When a (112̄0)-oriented surface of AlAs₃Ga₂ (P3m1, #156) (6.0 Å thick film) is calculated with DFT-LDA, the electron affinity is 4.92 eV. We ran HSE06@PBE on a (001)-oriented surface of scheelite-type sodium perrhenate (8.7 Å thick film) and found that its electron affinity is 4.02 eV. When a (110)-oriented surface of GeO₄Si (C222₁, #20) (10.0 Å thick film) is calculated with HSE06@PBE, the electron affinity is 3.95 eV. When a two-dimensional crystal of BiI₆Sb (P312, #149) (1-layer-thick film) is calculated with PBE+D3(BJ), the electron affinity is 3.90 eV. When a (100)-oriented surface of AlIn₂P₂Sb (Imm2, #44) (10.5 Å thick film) is calculated with DFT (PBE), the electron affinity is 4.11 eV. We ran WC on a (100)-oriented surface of hafnium titanate (Pmma, #51) (3.9 Å thick film) and found that its electron affinity is 4.49 eV. When a sheet of PbS is calculated with SCAN, the electron affinity is 2.87 eV. When the (010) surface of InTe (C2/m) (8.8 Å film) is calculated with DFT (PBEsol), the electron affinity is 4.48 eV.